Q: What does HSE06@PBE give for a sheet of SnSb2S2Te2 (-0.5% biaxial strain in its plane)?
A: The calculated lowest direct band-gap energy E_dir is 0.567 eV.

Task: estimate the PBE result for MoWO4 (space group Pc) (lattice parameters set to HfWO4 values).
Answer: D(E) averaged from about 0.4 eV below to about 0.4 eV above EF 0.699 states/eV per atom